Formula, Space group, Theory, Remark, Result
monoclinic ZnMnF4, No. 14, r2SCAN+U, -, highest spin moment in any atom-centred sphere 4.24 Bohr magnetons; energy difference E_non-AM − EAM between the most stable non-altermagnetic and altermagnetic orders -0.5 meV per magnetic atom
triclinic C5H9NO6S, No. 2, r2SCAN+rVV10, -, mean C Bader volume 5.8 Å³; mean H Bader volume 3.9 Å³; mean O Bader volume 16.6 Å³; mean N Bader volume 11.8 Å³; mean S Bader volume 25.1 Å³
hexagonal RbSnAs, No. 186, r2SCAN+rVV10 shifted to the HSE06 gap, -, n∞ 3.05; ε∞ 9.29; 589 nm refractive index 3.67; static electronic birefringence 0.326; Δn at 589 nm 1.177; direct absorption edge (α = 1 μm⁻¹) 0.95 eV
CuTaS3, P21/m, r2SCAN+rVV10, -, conduction-band effective mass 0.55 mₑ
triclinic C22H23ClN2O3, No. 1, r2SCAN+rVV10, -, single-crystal elastic constant C45 -2.0 GPa; single-crystal elastic constant C46 -3.8 GPa; single-crystal elastic constant C56 -0.5 GPa
cubic PdPtIn2, No. 225, DFT-r2SCAN, "metallic, and in good metals electrons carry most of the heat", "B/G 4.68; longitudinal sound velocity 3.89 km s⁻¹; shear wave velocity 1.59 km s⁻¹; mean sound velocity vm 1.80 km s⁻¹; Debye temperature 206 K; κL,min 0.58 W m⁻¹ K⁻¹"
tetragonal LaPd2PtSi, No. 107, DFT-r2SCAN, -, average La Bader charge 1.67 e; average Pd Bader charge -0.59 e; average Pt Bader charge -1.34 e; average Si Bader charge 0.85 e
tetragonal Pd2CuAg, No. 123, DFT-r2SCAN, -, average Pd Bader charge -0.20 e; average Cu Bader charge 0.27 e; average Ag Bader charge 0.12 e
orthorhombic Sc2HfS4, No. 65, DFT-r2SCAN, -, imaginary dielectric function ε2 (interband only) at 3 eV 3.5; imaginary dielectric function ε2 (interband only) at 5 eV 5.9
cubic VW2Mo, No. 216, DFT-r2SCAN, -, Fermi-level density of states g(EF) in the presence of SOC 0.44 per eV per atom
Ca2Hf3S8, C2/m, DFT-r2SCAN, -, volume per atom 24.1 Å^3/atom
triclinic CaMn2(P2O7)2, No. 1, DFT-HSE06, -, max abs(m) in Mn atomic spheres 3.34 Bohr magnetons
monoclinic Sr2TaMoO6, No. 14, r2SCAN+U, -, separation of the two highest valence bands in the VBM spin channel 0.28 eV
tetragonal KLiIn2Br8, No. 119, r2SCAN+rVV10, -, conduction-band effective mass 0.42 mₑ
monoclinic KEuGe2O6, No. 15, DFT-r2SCAN, -, E_f -2.27 eV/atom
trigonal SrCrTeO6, No. 163, DFT-r2SCAN, -, single-crystal elastic constant C11 233 GPa; single-crystal elastic constant C12 115 GPa; single-crystal elastic constant C13 54.8 GPa; single-crystal elastic constant C33 117 GPa; single-crystal elastic constant C44 41.2 GPa; single-crystal elastic constant C15 19.9 GPa